{"formula": "tungsten disilicide (WSi₂)", "sg": "I4/mmm", "case": "C11b structure, under a constant hydrostatic pressure of 4 GPa, in tension along [001], other stresses relaxed, stress and strain counted from the hydrostatic state", "xc": "r2SCAN", "remark": "past the first instability in r2SCAN", "enthalpy per atom at 10% tensile strain relative to zero strain [meV atom⁻¹]": 173.7, "enthalpy per atom at 12.5% tensile strain relative to zero strain [meV atom⁻¹]": 249.8, "enthalpy per atom at 15% tensile strain relative to zero strain [meV atom⁻¹]": 330.6, "enthalpy per atom at 17.5% tensile strain relative to zero strain [meV atom⁻¹]": 413.4, "enthalpy per atom at 20% tensile strain relative to zero strain [meV atom⁻¹]": 495.9, "enthalpy per atom at 22.5% tensile strain relative to zero strain [meV atom⁻¹]": 575.8}
{"formula": "hydrogen-passivated Si(100)-2×1 surface with a single H on every dimer atom", "case": "N atom (in C10H24MoN3; bonded to C and Mo; one of 2 alike) of the adsorbed product of the step Si-H* + Mo(NtBu)2(NMe2)2 → Si-Mo(NtBu)2(NMe2)* + HNMe2, coverage 0.85 per nm²", "xc": "r2SCAN+rVV10", "remark": "the product may have lower forms", "interatomic distance between bonded N and C atoms [Å]": 1.45, "interatomic distance between bonded N and Mo atoms [Å]": 1.76, "height h above the top non-H atom of the adsorbate-free slab [Å]": 3.1}
{"formula": "hydroxyl-terminated α-Al₂O₃(0001) at a bridging OH coverage of 15.3 nm⁻²", "case": "surface O atom (bonded to 2 Al, and to Al of the adsorbate; accepting an H bond from O; 0.1 Å below the adsorbate-free surface's top heavy atom) beside the adsorbed product of the step O-AlMe(OiPr)* + H2O → O-Al(OH)(OiPr)* + CH4 (earlier: AlMe2(OiPr) monomer binds at O-H and loses Me as CH4), coverage 0.73 per nm²", "xc": "r2SCAN+rVV10", "remark": "the product may have lower forms", "length of the shortest oxygen–aluminum bond [Å]": 1.79, "longest O–Al bond length [Å]": 1.90, "length of the O-Al bond to the adsorbed species [Å]": 1.77, "H···acceptor distance of the hydrogen bond accepted from O [Å]": 2.20}
{"formula": "tantalum nitride (TaN)", "sg": "P6̄m2", "case": "randomly placed H atoms on N sites, 5.9 per 100 lattice sites, or 12% of the N sites, atoms at rest, averaged over directions", "xc": "r2SCAN + Kubo-Greenwood on PBEsol geometries", "remark": "not checked against measurements; over 15% unsure, as the sampled cells differ; unreliable and perhaps mostly an artifact, as the method gives even the perfect crystal a sizable resistivity; the host has few or slow carriers, so it may be off severalfold", "residual resistivity ρ0 [micro-ohm cm]": 715, "residual resistivity per unit defect concentration [μΩ cm per % of sites]": 120}
{"formula": "gallium nitride (GaN)", "sg": "P6₃mc", "case": "ordered alloy with Sc on 1 of 2 Ga sites, wurtzite structure, neutral GaScN2 cell of symmetry P3m1, Sc fills whole (0001) planes, in tension along [0001], other stresses relaxed", "xc": "RPBE", "tensile stress (true) at 1% extension [GPa]": 1.41, "tensile stress (true) at 2.5% extension [GPa]": 3.74, "tensile stress (true) at 5% extension [GPa]": 7.88, "tensile stress (true) at 7.5% extension [GPa]": 12.2, "tensile stress (true) at 10% extension [GPa]": 16.1, "tensile stress (true) at 12.5% extension [GPa]": 19.3}
{"formula": "organosilicate glass (SiCOH) with CH3/Si = 1 (Si₂₂C₂₂O₃₃H₆₆ model)", "case": "reaction Si-CH3 + H2O → Si-OH + CH4 of one molecule with one Si-CH3 bond, at one 1.84 Å bond picked as typical, with the attacked Si bonded to 3 O and 1 C, and the leaving C to 3 H and 1 Si at angles of 109°, 111° and 113° to the bond", "xc": "PBE0-D3(BJ) on r2SCAN+rVV10 geometries", "remark": "the glass is a bond-switching model", "computed Γ-point band gap of the cell before the molecule is introduced [eV]": 7.66, "computed Γ–Γ gap of the periodic cell at the reactant-complex geometry [eV]": 7.62, "computed supercell bandgap at the Γ point in the transition state [eV]": 7.29, "computed zone-centre energy gap of the cell at the product geometry [eV]": 7.63}
{"formula": "magnesium oxide (MgO)", "sg": "Fm3̄m", "case": "interstitial B (Bᵢ), charge +3, no free-carrier scattering", "xc": "PBEsol (partly with r2SCAN force constants) + T-matrix and Boltzmann transport", "remark": "the same calculation in r2SCAN missed its lab check on dopants that give free carriers; the defect's scattering is probably a little low", "critical defect concentration for a 10% drop in κL at 300 K [cm^-3]": 1.6e+19, "critical defect concentration for a 50% drop in κL at 300 K [cm^-3]": 2.3e+20}
{"formula": "methylated a-SiO₂ slab modeling SiOCH, bearing 2.8 Si-CH₃ groups and 1.4 OH groups per nm²", "case": "reaction [C2H3O2]* + Ru(EtCp)(dmpd) → dmpd* + [C2H3O2]Ru(EtCp) (Ru(EtCp)(dmpd) = (2,4-dimethylpentadienyl)(ethylcyclopentadienyl)ruthenium) at a full inhibitor layer of acetic acid (bound by AcOH + OH* → C2H3O2* + H2O; 0.7 per nm²), 1.45 nm² cell", "xc": "optB88-vdW//r2SCAN+rVV10", "remark": "not checked against measurements; one patch of a glass that a learned potential made; the slab may have a lower form", "reaction energy from the separated reactants to the adsorbed products [eV]": 0.20, "reaction energy including product desorption, relative to the separated reactants [eV]": 1.85}
{"formula": "polar o-ZrO₂ with 6.25% of the cations replaced by Y and 1.56% of the O sites left vacant as compensation", "case": "(111) film at -2% biaxial strain, one quasi-random Zr30Y2O63 cell", "xc": "r2SCAN+rVV10", "mean net Bader charge of Y [e]": 2.23, "mean net Bader charge of Zr [e]": 2.68, "mean net Bader charge of O [e]": -1.35}
{"formula": "amorphous In-Ga-Zn oxide (In:Ga:Zn = 5:1:6)", "case": "O atom (neighbours Zn at 1.91 Å (which has 4 O), In at 2.06 Å (5 O), In at 2.20 Å (6 O), Zn at 2.26 Å (5 O)), defect-free, quenched sample 2, 1 eV broadening, energy scale calibrated to ZnO's measured peak", "xc": "r2SCAN with half a core hole", "remark": "not checked against measurements; a learned potential made the glass", "O K-edge absorption cross section at the 1st of 4 peaks [Mb]": 0.84, "O K-edge absorption cross section at the 2nd of 4 peaks [Mb]": 0.84, "maximum cross-section of the 3rd of 4 peaks in the O K-edge absorption spectrum [Mb]": 0.85, "O K-edge NEXAFS peak height (absolute cross section, 4th of 4 peaks) [Mb]": 0.51}
{"formula": "bare TiC(100)", "case": "reaction MoF6 → MoF4* + F* + F* (in which further bonds part too), 1.21 nm² cell, gas at 10 Pa", "xc": "transition-state theory on rev-vdW-DF2//r2SCAN+rVV10", "remark": "this method missed its lab check on sticking probabilities; a lower path may exist; other bonds change too; the saddle covers only part of the step; the saddle may be that of another motion", "log10 of net reaction events per site per second at 150 °C, disregarding competing reactions": 4.2, "log10 of net reaction events per site per second at 250 °C, disregarding competing reactions": 4.2, "log10 of net reaction events per site per second at 350 °C, disregarding competing reactions": 4.2, "log10 of net reaction events per site per second at 450 °C, disregarding competing reactions": 4.1}
{"formula": "beta-Si3N4", "sg": "P63/m", "case": "vacancy of N next to interstitial H, charge -2, Cs symmetry, atom: the defect's H, with 1 Si as neighbours", "xc": "r2SCAN", "largest wavenumber from the one-atom partial Hessian (rest of the lattice frozen) [1/cm]": 1860, "Einstein wavenumber along the intermediate principal axis (all other atoms fixed) [1/cm]": 1035, "lowest vibrational wavenumber from the single-atom partial Hessian (all other atoms frozen) [1/cm]": 879}
{"formula": "dissociative ionization of gaseous Rh(PF₃)₃ to Rh(PF₃)₂⁺ + PF₃ + 2e⁻ by electron impact", "xc": "r2SCAN-D4//ωB97X-D3(BJ)", "remark": "not checked against measurements", "thermochemical onset at 0 K [eV]": 9.01}
{"formula": "SiHCH3 adsorbed on Si-terminated hexagonal MoSi2(10-11)", "xc": "r2SCAN+rVV10//rev-vdW-DF2", "remark": "the same calculation in rev-vdW-DF2 missed its lab check", "formation energy taking CH₄(g), SiH₄(g) and H₂(g) as reference states [eV]": -0.73}
{"formula": "CH3CH2CHCH2 adsorbed on Ru(10-15)", "xc": "r2SCAN+rVV10//rev-vdW-DF2", "remark": "the same calculation in rev-vdW-DF2 missed its lab check", "Ead (negative = bound) [eV]": -2.34, "formation energy referenced to gas-phase CH₄ and H₂ [eV]": 1.55}
{"formula": "pair of neutral Os atoms in vacuum", "case": "lowest electronic state found, relative to the separate atoms", "xc": "scalar-relativistic Hartree-Fock", "remark": "not checked against measurements", "E_int at R = 1 Å [eV]": 294.4}